DFT results

hydroxyl-terminated alpha-Al2O3(0001) with 5.1 terminal and 5.1 bridging OH groups per square nanometer, N atom (in C9H17N2Zr; bonded to 2 C and Zr; one of 2 alike) of the adsorbed product of the step O-H* + ZrCp(NMe2)3 → O-Zr(C5H5)(NMe2)2* + HNMe2, coverage 0.73 per nm² by HSE06 ΔSCF on r2SCAN+rVV10 geometries (remark: not checked against measurements; the product may have lower forms) -> core-level N 1s binding-energy shift (relative to N bonded to 2 C and Zr in gaseous ZrCp(NMe2)3, a mean over 3 such atoms) 1.12 eV
clean monoclinic HfO2(-111) surface, N atom (in C2H6N; bonded to 2 C, and to Hf of the surface) of the adsorbed product of the step Sn(NMe2)4 → Sn(NMe2)3* + NMe2*, coverage 0.76 per nm² by PBEsol ΔSCF on r2SCAN+rVV10 geometries (remark: not checked against measurements; the product may have lower forms) -> core-level N 1s binding-energy shift (relative to N bonded to 2 C and Sn in gaseous Sn(NMe2)4) -1.21 eV
bare RuAl(110), N atom (in C11H22HfN3; bonded to 2 C and Hf; one of 2 alike) of reacted HfCp(NMe2)3 (split into C11H22HfN3 (on Al and Ru) and H (on Ru)), coverage 1.00 per nm² by r2SCAN ΔSCF on r2SCAN+rVV10 geometries (remark: not checked against measurements; other products may be lower; the hole is probably overscreened in this small cell) -> core-level N 1s binding-energy shift (relative to N bonded to 2 C and Hf in gaseous HfCp(NMe2)3, a mean over 3 such atoms, after adding the adsorbate-free surface's work function) -0.31 eV, final-state (screening) part of the N 1s shift (relative to N bonded to 2 C and Hf in gaseous HfCp(NMe2)3, a mean over 3 such atoms, after adding the adsorbate-free surface's work function) -1.56 eV
bare Si0.5Ge0.5(100) slab with surface dimers buckled in a p(2 × 2) pattern, N atom (bonded to 2 C and Si, and to Si of the surface) of intact adsorbed SiMe3(NMe2), coverage 0.82 per nm² by PBEsol ΔSCF on r2SCAN+rVV10 geometries (remark: not checked against measurements; one random arrangement of the alloy) -> core-level N 1s binding-energy shift (relative to N bonded to 2 C and Si in gaseous SiMe3(NMe2)) 1.43 eV
beta-silicon nitride, Rh_i, charge -3, atom: N with 4 Si at 1.79 to 1.93 Å, 2.8 Å from the defect by r2SCAN ΔSCF (remark: such values missed their lab check; metastable, as the same atoms form a lower defect) -> core-level N 1s binding-energy shift (relative to the same site in the perfect crystal) -3.13 eV, core-level N 1s binding-energy shift (relative to the mean over N's sites in the perfect crystal) -3.03 eV, initial-state part of the N 1s shift (relative to the same site in the perfect crystal) -2.43 eV, final-state (screening) part of the N 1s shift (relative to the same site in the perfect crystal) -0.70 eV
wurtzite aluminum nitride (P63mc, #186), V_N-Zn_Al complex, charge +2, atom: N with 3 Al at 1.85 to 1.88 Å and 1 Zn at 1.93 Å, 1.9 Å from the defect by HSE06 ΔSCF on r2SCAN geometries (remark: such values missed their lab check) -> core-level N 1s binding-energy shift (relative to the perfect crystal) 0.46 eV
amorphous SiO2 with 4.1 OH groups/nm², N atom (in a molecule with no bond to the surface; bonded to 2 H and C; accepting an H bond from O, donating 2 H bonds to O) of intact adsorbed tBuNH2, coverage 0.69 per nm² by HSE06 ΔSCF on r2SCAN+rVV10 geometries (remark: not checked against measurements; one small patch, and a learned potential made the glass; the surface is metastable, as it has a lower form; at best metastable, as a reacted form is lower) -> core-level N 1s binding-energy shift (relative to N bonded to 2 H and C in gaseous tBuNH2) 0.30 eV
bare, unpassivated (101) surface of the anatase polymorph of TiO2, N atom (bonded to 3 F, and to Ti of the surface) of intact adsorbed NF3, coverage 0.86 per nm² by HSE06 ΔSCF on r2SCAN+rVV10 geometries (remark: not checked against measurements; at best metastable, as a reacted form is lower; less sure, as electrons probably drifted into a level that the hole pulls down) -> core-level N 1s binding-energy shift (relative to N bonded to 3 F in gaseous NF3) -0.79 eV
Si2N2O on Si(001), N atom (bonded to 3 Si at 1.69 to 1.83 Å; 3.5 Å from the defect's centre; 0.3 Å into the Si from the interface) at an N vacancy (charge +1; 3.2 Å into the amorphous Si2N2O from the interface) in a stack by PBEsol ΔSCF on HSE06 geometries (remark: atoms' shifts narrowly missed their lab check; one small model of the interface) -> core-level N 1s binding-energy shift (relative to the same atom without the defect) 0.63 eV, initial-state part of the N 1s shift (relative to the same atom without the defect) 0.58 eV, final-state (screening) part of the N 1s shift (relative to the same atom without the defect) 0.05 eV
Al2SiO5 on GaN(0001), N atom (bonded to 1 Si at 1.79 Å and 3 Ga at 1.98 to 2.03 Å; bonded to the added Si; 1.5 Å into the GaN from the interface at the Ga face (0001) of GaN) at a Ga dangling bond (backed by three N) with Si in place of the Ga (charge +1; spin moment 1 μB; 1.0 Å into the GaN from the interface at the Ga face (0001) of GaN) in a stack by r2SCAN ΔSCF on HSE06 geometries (remark: atoms' shifts narrowly missed their lab check; one small model of the interface; the mean of any spin-split line) -> core-level N 1s binding-energy shift (relative to the mean line inside the GaN without the defect) 1.12 eV
wurtzite GaN (P63mc), interstitial Au, charge +1, atom: N with 3 Ga at 1.90 to 2.04 Å and 1 Au at 1.97 Å, 2.0 Å from the defect by PBEsol ΔSCF on r2SCAN geometries (remark: such values missed their lab check) -> core-level N 1s binding-energy shift (relative to the perfect crystal) 0.09 eV
0.5 ML O(3-fold hollow)/Mo(110)-(2×1), N atom (in C4H10N; bonded to 2 C, and to 2 Mo of the surface) of reacted Hf(NEt2)4 (split into C12H30HfN3 (on O) and C4H10N (on Mo)), coverage 0.55 per nm² by RPBE ΔSCF on r2SCAN+rVV10 geometries (remark: not checked against measurements; other products may be lower) -> core-level N 1s binding-energy shift (relative to N bonded to 2 C and Hf in gaseous Hf(NEt2)4, after adding the adsorbate-free surface's work function) 0.50 eV
SiO2 on (1-100) GaN, N atom (bonded to 3 Ga at 1.85 Å; 0.0 Å from the defect's centre; 0.8 Å into the GaN from the interface) at an N dangling bond (backed by three Ga) (charge -1; 0.8 Å into the GaN from the interface) in a stack by r2SCAN ΔSCF on HSE06 geometries (remark: atoms' shifts narrowly missed their lab check; one small model of the interface) -> core-level N 1s binding-energy shift (relative to the mean line inside the GaN without the defect) -1.78 eV
Si3N4 on the polar faces of GaN, N atom (bonded to 2 Si at 1.72 to 1.77 Å and 1 Ga at 1.97 Å; 0.0 Å from the defect's centre; 1.3 Å into the amorphous Si3N4 from the interface at the Ga face (0001) of GaN) at an N dangling bond (backed by two Si and one Ga) (charge -1; 1.3 Å into the amorphous Si3N4 from the interface at the Ga face (0001) of GaN) in a stack by r2SCAN ΔSCF on HSE06 geometries (remark: atoms' shifts narrowly missed their lab check; one small model of the interface; includes this model's interface dipole) -> core-level N 1s binding-energy shift (relative to the mean line inside the GaN without the defect) -0.67 eV